Simulation summary

crystal & space group & functional & cell volume per atom [Å³/atom] \\
\hline
Sr2YLaIr & P4/mmm & DFT (r2SCAN) & 39.0 \\